Simulation summary

Formula, Space group, Case, Theory, Remark, Surface energy σ [J m⁻²]
Ti4CoCu3, I4mm, "(100) face, 4.3 Å film", DFT-PBEsol, -, 1.92
FePd2Au, P4/mmm, "(110) face, 3.9 Å film", PBEsol+SOC, -, 1.82
PdF4, Fdd2, "(100) face, 6.9 Å film", r2SCAN-L, doubtful: it includes the strain energy of another functional's geometry, 0.99
CrTaC2, P4/mmm, "(110) face, 8.6 Å film", DFT-PBEsol, -, 1.60
GdVO3, Pnma, "(100) face, 11.2 Å film", DFT-PBEsol, not the ground state, 1.38
Ta5Mo2, I4/mmm, "(100) face, 8.1 Å film", DFT-PBEsol, -, 3.22
Cs2PbF6, P-3m1, "(11-20) surface, 12.8 Å film", HSEsol, doubtful: it includes the strain energy of another functional's geometry, 0.22
NbNiAl2, P4/mmm, "(110) surface, 10.1 Å film", BLYP, doubtful: it includes the strain energy of another functional's geometry, 1.14
ZrBi, P4/nmm, "(001) face, 12.5 Å film", rMS-RPBEl, doubtful: it includes the strain energy of another functional's geometry, 0.19
Rh6CuAl5, Cmmm, "(010) face, 6.3 Å film", r2SCAN+D3(BJ)-ATM, -, 2.51
ScZrTi2P2, I4mm, "(100) face, 5.5 Å film", DFT-PBEsol, -, 2.11
YZr2N3, I4/mmm, "(001) face, 20.9 Å film", DFT-PBEsol, -, 1.71
BeAg2I4, I-42m, "(101) face, 16.7 Å film", DFT (LDA), doubtful: it includes the strain energy of another functional's geometry, 0.14
Ba2PtAuAl4, Amm2, "(010) face, 10.7 Å film", HISS, doubtful: it includes the strain energy of another functional's geometry, 1.09
Co4Pt4Ni, I4/mmm, "(100) face, 7.9 Å film", GAM, -, 1.96
HgInPSe, R3m, "(11-20) surface, 8.4 Å film", DFT-PBEsol, -, 0.41
Sc3Ga, P6_3/mmc, "(0001) face, 9.8 Å film", MS0, doubtful: it includes the strain energy of another functional's geometry, 1.23
PtAl3, Pnma, "(100) face, 3.4 Å film", DFT-HSE06, doubtful: it includes the strain energy of another functional's geometry, 1.20
Ga2AlBAs4, Cm, "(010) face, 9.6 Å film", optPBE-vdW, doubtful: it includes the strain energy of another functional's geometry, 0.65
RuCo4Ni2, I4mm, "(100) face, 3.8 Å film", BEEF-vdW, doubtful: it includes the strain energy of another functional's geometry, 2.40
SrCa5O6, C2/m, "(010) face, 15.4 Å film", MACE-MPA-0 (machine-learned potential), -, 1.50
FeCoPt2, I4/mmm, "(100) face, 5.7 Å film", BEEF-vdW, doubtful: it includes the strain energy of another functional's geometry, 2.14
VMo4, R-3m, "(0001) face, 13.4 Å film", r2SCAN+SOC, doubtful: it includes the strain energy of another functional's geometry, 3.35
CoNi2InSb, P-6m2, "(11-20) face, 8.2 Å film", SevenNet-0 (machine-learned potential), -, 1.04
Ca2NiCuSn4, Amm2, "(110) surface, 7.8 Å film", PET-OMat-S (machine-learned potential), -, 0.63
CuZnAs, F-43m, "(110) face, 10.1 Å film", DFT (LDA), doubtful: it includes the strain energy of another functional's geometry, 0.99
MgV4S8, F-43m, "(001) face, 14.6 Å film", DFT (LDA), doubtful: it includes the strain energy of another functional's geometry, 0.46
TiPo, P63/mmc, "(11-20) surface, 3.7 Å film", DFT-PBEsol, -, 0.57
ordered YSc0.5Al0.5N2, C2/m, "(010) face, 8.1 Å film", DFT-PBEsol, -, 2.29
Zr2TiC2, C2/m, "(010) face, 7.0 Å film", DFT-r2SCAN, -, 1.72
MgZn2N2, P-3m1, "(10-11) face, 7.7 Å film", r2SCAN+D3(BJ), -, 1.43
ZrTiN, Pmmn, "(010) surface, 10.3 Å film", DFT-r2SCAN, -, 1.82